Task: estimate the HSE06 result for the monoclinic Sn2CuPdLa(010) surface (space group P2_1/m, no. 11) (8.9 Å thick).
Answer: density of electronic states g(E) within roughly 0.2 eV on either side of the Fermi level 0.488 states/eV per atom